DFT results

HSE predicts that the (110) face of RuCoCuAl in F-43m (t_film = 4.1 Å) has a calculated E_gap of 0.00 eV.